Simulation summary

1. c-In$_{2}$O$_{3}$, Zr–vacancy complex (Zr$_{In}$–V$_{In}$), charge -1, spin 1/2, on the In site with 6 O at a mean 2.18 Å and the In site with 6 O at a mean 2.19 Å, about C1 symmetry, nucleus: In with 6 O at 2.10 to 2.27 Å, 2.22 Å from the atom with the most spin: DD-PBE0 on HSE06 geometries (remark: this charge is never the stable one; the isotropic part lacks core polarization) A$_{iso}$(¹¹⁵In) -71.4 MHz, anisotropic ¹¹⁵In hyperfine interaction constant b (A∥ = a + 2b) -2.55 MHz
2. amorphous In-Zn oxide (In:Zn = 5:1), O atom (bonded to 3 In and 1 Zn; 3.19 Å from the defect) at an O vacancy holding two H (charge +2; as one H on metal and a hydroxyl; the missing O was bonded to 3 In; nearest metals In at 2.0 Å, In at 2.1 Å, In at 2.3 Å, Zn at 3.4 Å and In at 3.6 Å): LAK on r2SCAN geometries (remark: such values missed their lab check; a learned potential made the glass) ¹⁷O quadrupolar coupling constant C_Q -3.14 MHz
3. excess argon atom in a-TiSi, in one cell, at the most stable site, with nearby atoms Ti 2.58, Ti 2.60, Si 2.81, Si 2.83, Ti 3.15, Ti 3.25 Å away: DFT-r2SCAN (remark: a most stable site has a host atom moved to another place, and a lower one may have been missed; a learned potential made the glass) argon vibrational wavenumber in the fixed host (lowest of three modes) 163 cm^-1, middle of the three Ar normal-mode frequencies in a rigid host 211 cm^-1, ω$_{max}$ of the three Ar vibrational modes in the frozen-host approximation 247 cm^-1
4. surface reaction of hexafluoroacetylacetonate* with O* forming CF$_{3}$C(O)CC(CF$_{3}$)O* + OH* on the Ir(100) surface, hfac: hexafluoroacetylacetonate: harmonic transition-state theory on rev-vdW-DF2 (remark: this method missed its lab check on barriers; the barrier may be too low, as DFT didn't follow the whole path) log₁₀(k$_{1}$/s⁻¹), forward step, per site with θ = 1 for each adsorbed reactant, T = 200 °C 4.3, log₁₀(k$_{1}$/s⁻¹), forward step, per site with θ = 1 for each adsorbed reactant, T = 300 °C 5.8, log₁₀(k$_{1}$/s⁻¹), forward step, per site with θ = 1 for each adsorbed reactant, T = 400 °C 6.8, log10 of the reverse rate coefficient in s⁻¹ per surface site at 300 °C, for unit coverages of the reacting species 3.6
5. clean GaAs(110) surface after uptake of 4.4 Br atoms/nm², 1.35 nm² cell: r2SCAN+rVV10 (remark: a rebuilt layer, which a real surface needn't reach) avg. Bader partial charge, added Br on 1 Ga -0.53 e, d_Br-Ga (avg.), added Br bound to 1 Ga 2.343 angstrom
6. the first transition state in the aqueous cleavage of the Ti-N bond of Ti(NH2)3-NHTi(NH2)3 (a cluster model of a nitrogen-rich nitride of Ti) by H2O2 (keeping its O-O bond), 3 further explicit waters, etchant at 1 mol/L, a path on which the metal first binds the new group; at this point: Ti-O forms: ωB97M-V/SMD//B3LYP-D4 Ti-N Wiberg bond order (bond to the leaving group) 0.47, charge of the central Ti in Knizia's intrinsic atomic orbital scheme 1.28 e, IAO charge on the leaving N -0.93 e, Ti-O WBO (bond being formed) 0.04
7. adlayer of atomic Cu on Al/Cu-terminated η2-CuAl(001) (axes b < c < a), 1.23 nm² cell: rev-vdW-DF2 (remark: lies above a mixture of thinner and denser layers in rev-vdW-DF2) work function at an adsorbate density of 2.4 nm⁻² 4.50 eV, Bader net charge per adsorbed species (mean) at 2.4/nm² -0.65 e, work function at an adsorbate density of 4.1 nm⁻² 4.63 eV, Bader net charge per adsorbed species (mean) at 4.1/nm² -0.60 e, work function at an adsorbate density of 10.6 nm⁻² 4.83 eV, Bader net charge per adsorbed species (mean) at 10.6/nm² -0.41 e
8. monoclinic Ga$_{2}$O$_{3}$, F–vacancy complex (F$_{O}$–V$_{Ga}$), on the Ga site with 4 O neighbours at a mean 1.84 Å and the O site with 3 Ga neighbours at a mean 1.91 Å, net spin 1 μB at charge -1 and 0 μB at charge -2, in a metastable form at charge -2: DD-r2SCAN + one-dimensional multiphonon theory with HSE06 coupling (remark: such values missed their lab check badly, and real capture can be far faster) electron capture cross-section σ$_{n}$ at 300 K via direct multiphonon emission, defect charge q = -1 before capture 8.1e-20 cm²
9. ordered AlSb$_{0.125}$As$_{0.875}$ [F-43m], Mo interstitial, an ordered alloy: DFT-HSE06 nearest-neighbour Mo–Al distance, charge state +2 2.62 angstrom, nearest-neighbour Mo–Al distance, charge state +1 2.57 angstrom, nearest-neighbour Mo–Al distance, charge state 0 2.56 angstrom
10. an O vacancy with added F near the interface of SiO2 on the polar faces of 4H-SiC (model 3), 0.8 Å into the amorphous SiO2 from interface 1, the Si face, (0001), of 4H-SiC against SiO2: DFT-HSE06 (remark: one site in one model; the passivant doesn't stay bonded at the defect; its depth differs with its charge; this method missed its lab check) +1/0 trap level above the valence band edge of 4H-SiC 1.41 eV
11. wurtzite GaN [P63mc], Mo on Ga's site, charge +1, spin 1, about C3v symmetry, nucleus: Ga with 4 N at 1.93 to 1.98 Å, 3.24 Å from the atom with the most spin, mean of 6 alike: r2SCAN on HSE06 geometries (remark: the isotropic part lacks core polarization; in a test radical the isotropic part was over 25% off the all-electron value) ⁶⁹Ga isotropic hyperfine coupling 50.3 MHz, Ga-69 dipolar hyperfine constant A$_{dip}$ (A∥ = A$_{iso}$ + 2A_dip) 2.58 MHz
12. rutile TiO$_{2}$, Ag-for-Ti substitution, charge 0, spin 1/2, about D2h symmetry, nucleus: O with 2 Ti at 1.89 to 1.90 Å and 1 Ag at 2.09 Å, 2.09 Å from the atom with the most spin, mean of 2 alike: DFT-HSE06 (remark: this charge is never the stable one) principal component of A(¹⁷O) with the smallest absolute value -64.5 MHz, intermediate-magnitude principal value of the ¹⁷O hyperfine tensor -65.6 MHz, principal component of A(¹⁷O) with the largest absolute value -145 MHz, core spin-polarisation contribution to A$_{iso}$(¹⁷O) 22.6 MHz
13. chlorinated monoclinic HfO$_{2}$(-111) with 2.3 terminal Cl per nm² and 6.9 bridging Cl per nm², recoil ejection of O from the surface, kick 50° from the outward normal at a random open azimuth to the O atom, which has 3 O-Hf bonds to the surface and lies 2.20 Å below the highest atom, 1.31 nm² cell at 0 K: DFT-r2SCAN (remark: not checked against measurements) frozen-geometry removal energy E$_{rem}$ of neutral O 9.23 eV
14. unsupported 6-cation-layer (100) slab cleaved from ferroelectric o-Hf$_{0.5}$Zr$_{0.5}$O$_{2}$ (Pca21), polar axis c, Hf and Zr in alternate planes, 1×2 cell, bare, doped with 1 Ca for Hf and 1 O vacancy per 51 Å² cell, dopants in the middle layers: r2SCAN on r2SCAN+rVV10 geometries (remark: not checked against measurements; the doped film is only metastable; includes a rearrangement of a face; its sign can depend on which middle layer the dopants took) doping-induced change in the vacuum-level step (face with the higher undoped vacuum level minus face with the lower) -0.22 eV
15. rutile TiO$_{2}$ codoped with 4 Mg_Ti and 8 Sb_Ti per 12 f.u., lowest arrangement found, stress-free, space group P42/mnm, the ideal rutile cell's axes a ≤ b: DFT (LDA) (remark: the same calculation in r2SCAN+rVV10 missed its lab check; undoped rutile TiO2 comes out much too soft) wavenumber of the soft transverse optical phonon polarised along a 257 cm^-1, soft-mode frequency along the b axis 257 cm^-1, c-axis soft-mode frequency 490 cm^-1, a-axis soft-mode contribution normalized to the a-axis ionic dielectric constant 0.24, soft-mode fraction of the ionic dielectric constant along b 0.24, soft-mode fraction of the ionic dielectric tensor component ε$_{ion}$,cc 0.93
16. a-GaZnO (Ga:Zn = 5:1), O atom (bonded to 3 Ga; 3.09 Å from the defect) at an O vacancy (charge 0; the missing O was bonded to 3 Ga; nearest metals Ga at 1.5 Å, Ga at 1.7 Å, Ga at 2.9 Å, Ga at 3.0 Å and Zn at 3.5 Å): DFT-r2SCAN (remark: not checked against measurements; a learned potential made the glass; with the core hole its sign may differ) initial-state O 1s core-level binding energy shift relative to the O average in the defect-free film 0.05 eV, change in the atom's initial-state O 1s binding energy on introducing the defect -0.06 eV
17. γ-InSe (R3m) doped with Zn on 2% of the In sites (3.4×10²⁰ cm⁻³), bulk layered crystal, periodic array of neutral dopants, site beside 3 Se and 1 In (in its layer's lower half, along z), at the undoped r2SCAN+rVV10 lattice, site symmetry 3m, no spin-orbit coupling: TASK on r2SCAN+rVV10 geometries (remark: the same calculation in HSE06 missed its lab check; another form is close in energy, and other methods may prefer it) increase in the optical gap ΔE$_{g}$,opt (undoped host, rigid bands, equal hole density) 0.466 eV, optical m* (undoped host, RBA, same hole density p) 0.526 m0, unscreened plasma energy E$_{p}$ for an equal density of holes in the frozen band structure of the undoped crystal 0.944 eV
18. adsorbed WOF$_{4}$ on tetragonal WSi$_{2}$(112) (Si termination, 6.4 Cl/nm² preadsorbed), 1.24 nm² cell: rev-vdW-DF2 (remark: this method missed its lab check on clean surfaces; the surface itself rearranges; the layer has a lower arrangement that the search missed; may include a further rebuilding of the surface) adsorption energy, with more negative values meaning stronger binding -0.48 eV
19. bare Au(111), ordered monolayer of the phosphonic acid C12H24F3O3P (R-PO(OH)2 → RPO3H* + ½ H2, R = 12,12,12-trifluorododecyl), 4.58 molecules per nm², 1 per cell: rev-vdW-DF2 (remark: this kind of calculation missed its lab check; without the herringbone reconstruction) SAM thickness (uncoated surface's top atom to molecules' top atom, H atoms excluded) 16.7 angstrom
20. Bi/1T-PtSe$_{2}$ monolayer (single adatom): transition-state theory on HSE06//r2SCAN+rVV10 with r2SCAN+rVV10's prefactor (remark: the same calculation in r2SCAN+rVV10 missed its lab check on barriers) adatom hop rate per path along the easy diffusion direction at 25 °C 6.8e+09 s⁻¹, adatom hop rate per path along the easy diffusion direction at 100 °C 2.3e+10 s⁻¹, adatom hop rate per path along the easy diffusion direction at 250 °C 9e+10 s⁻¹
21. CCHCH$_{2}$CCCHCHC(ads) → CCH$_{2}$CHC(ads) + CCHCHC(ads) on O-covered Rh(211), initial O coverage 5.6 atoms nm⁻², 1.07 nm² cell: r2SCAN+rVV10//rev-vdW-DF2 (remark: the same calculation in rev-vdW-DF2 missed its lab check on clean surfaces' barriers; the surface itself rearranges; the layer rearranges into a higher form than its reference, and a lower one may exist; the barrier may be too high, as the path starts above the reactants' lowest state; the saddle has no imaginary mode on a rigid slab; the search may have missed a lower arrangement of the layer; the slab's lower magnetic state isn't used) barrier height from the adsorbed reactant to the transition state 1.53 eV
22. Si$_{2}$CN$_{4}$ [Aea2], Nb-for-C substitution: DFT-HSE06 nearest-neighbour Nb–N distance, charge state +2 1.75 angstrom, Δr(Nb) from the lattice site, q = +2 1.99 angstrom, nearest-neighbour Nb–N distance, charge state +1 1.77 angstrom, Δr(Nb) from the lattice site, q = +1 1.19 angstrom, nearest-neighbour Nb–N distance, charge state -1 1.83 angstrom, Δr(Nb) from the lattice site, q = -1 1.22 angstrom
23. a-SiO$_{2}$ (4.1 OH/nm²), reaction O-H* + O-Ti(C5Me5)(OMe)2* → (O)2Ti(C5Me5)(OMe)* + MeOH (later ligand exchange; following O-H* + Ti(C5Me5)(OMe)3 → O-Ti(C5Me5)(OMe)2* + MeOH; the grafted Ti is bonded to one O of the surface), 1.45 nm² cell: RPBE//r2SCAN+rVV10 (remark: not checked against measurements; may be largely strain; one patch of a glass that a learned potential made) reaction energy to the separated products 0.37 eV, reaction energy excluding product desorption 1.17 eV, gaseous product desorption energy -0.80 eV
24. the aqueous cleavage of the Si-Si bond of SiH(OH)2-SiH3 (a cluster model of silicon) by HF with H3O⁺, 3 further explicit waters, etchant at 1 mol/L, its parts already together, associative path: r2SCAN-D4/SMD//B3LYP-D4 (remark: this method missed its lab check) maximum Gibbs energy rise from the reactants or any minimum to a later transition state at 25 °C 99.8 kJ mol⁻¹, common logarithm of the transition-state theory (TST) rate per bond per second with 1 molar pre-associated etchant at 25 °C -4.7